Computed values

| crystal | case | theory | remark | result |
|---|---|---|---|---|
| F-covered AlN(0001) (3 F per 4 topmost Al) | surface Al atom (bonded to 3 N, and to Cl of the adsorbate; 1.7 Å below the adsorbate-free surface's top heavy atom; one of 2 alike) beside intact adsorbed TiCl4, surface concentration Γ = 1.00 nm⁻² | r2SCAN ΔSCF on r2SCAN+rVV10 geometries | its lab check passed, but had no case like this; the slab has an unscreened polarization field; the slab's own field lowers the top's lines by roughly 0.55 eV against the substrate's; its calibration, in a metal, may not carry over; a bond of the surface opens | Al 2p3/2 binding energy (referenced to the vacuum level of the adsorbate-free surface, calibrated to one measured line) 80.31 eV |
| α-Al₂O₃(0001) after hydroxylation, with 5.1 OH/nm² in terminal and 5.1 OH/nm² in bridging positions | surface Al atom (bonded to 4 O, and to O of the adsorbate; 1.6 Å below the adsorbate-free surface's top heavy atom) beside intact adsorbed MeOH, surface concentration Γ = 0.73 nm⁻² | HSE06 ΔSCF on r2SCAN+rVV10 geometries | its calibration, in a metal, may not carry over; a bond of the surface opens | Al 2p3/2 binding energy (referenced to the vacuum level of the adsorbate-free surface, calibrated to one measured line) 80.53 eV |
| Si(100)(2×1) with 0.5 ML NH₂ and 0.5 ML H paired on each dimer, with NH₂ confined to one side of the row | Al atom (bonded to 3 C, and to N of the surface) of intact adsorbed AlMe3, surface concentration Γ = 0.85 nm⁻² | PBEsol ΔSCF on r2SCAN+rVV10 geometries | its lab check passed, but had no case like this; its calibration, in a metal, may not carry over | Al 2p3/2 binding energy (referenced to the vacuum level of the adsorbate-free surface, calibrated to one measured line) 76.14 eV |
| OH-terminated anatase TiO₂(001) (4.7 terminal OH nm⁻²) | Al atom (bonded to 2 C and Cl, and to O of the surface) of intact adsorbed AlMe2Cl, surface concentration Γ = 0.78 nm⁻² | HSE06 ΔSCF on r2SCAN+rVV10 geometries | its lab check passed, but had no case like this; the real surface's full reconstruction is left out; its calibration, in a metal, may not carry over; at best metastable, as a reacted form is lower | Al 2p3/2 binding energy (referenced to the vacuum level of the adsorbate-free surface, calibrated to one measured line) 78.30 eV |
| siloxane-bridged α-quartz SiO₂(0001), bare | Al atom (bonded to 3 Cl, and to O of the surface) of intact adsorbed AlCl3, surface concentration Γ = 0.70 nm⁻² | PBEsol ΔSCF on r2SCAN+rVV10 geometries | its lab check passed, but had no case like this; its calibration, in a metal, may not carry over | Al 2p3/2 binding energy (referenced to the vacuum level of the adsorbate-free surface, calibrated to one measured line) 80.55 eV |
| uncovered (111) face of aluminum | surface Al atom (bonded to 9 Al, and to C of the adsorbate; 0.2 Å above the adsorbate-free surface's top heavy atom; one of 2 alike) beside intact adsorbed CF2, surface concentration Γ = 0.91 nm⁻² | r2SCAN ΔSCF on r2SCAN+rVV10 geometries | its lab check passed, but had no case like this; at best metastable, as a reacted form is lower | E_B(Al 2p3/2) (E_F = 0, calibrated to one experimental line) 72.58 eV; binding energy offset of the aluminum 2p3/2 photoemission peak from the substrate's own peak -0.07 eV; initial-state contribution to the Al 2p3/2 core-level shift relative to the substrate peak -0.12 eV; relaxation contribution to the Al 2p3/2 chemical shift with respect to the substrate peak 0.05 eV |
| hydroxylated monoclinic ZrO₂(1̄11) surface (4.5 bridging OH/nm²) | Al atom (bonded to 3 C, and to O of the surface) of intact adsorbed AlEt3, surface concentration Γ = 0.75 nm⁻² | r2SCAN ΔSCF on r2SCAN+rVV10 geometries | its lab check passed, but had no case like this; its calibration, in a metal, may not carry over; a bond of the surface opens | Al 2p3/2 binding energy (referenced to the vacuum level of the adsorbate-free surface, calibrated to one measured line) 76.66 eV |
| bare W(110) | Al atom (bonded to 3 Cl, and to 3 W of the surface) of intact adsorbed AlCl3, coverage 0.88 per nm² | RPBE ΔSCF on r2SCAN+rVV10 geometries | its lab check passed, but had no case like this; its calibration, in a metal, may not carry over; at best metastable, as a reacted form is lower | E_B(Al 2p3/2) (E_F = 0, calibrated to one experimental line) 73.77 eV |